Calculations on rhombohedral Br12RhTb7 (space group R-3) with r2SCAN+rVV10 yield an electron mass (in the ab plane) of 4.4 m_e and an electron mass (along c) of 1.8 m_e.
With r2SCAN+rVV10, we obtain for monoclinic UY$_2$Rb$_2$S$_6$ (space group No. 12) an energy above hull of 7 meV/atom, a cohesive energy of 5.24 eV/atom, a density of 3.99 g/cm³ and a formation energy with spin-orbit coupling of -2.072 eV/atom.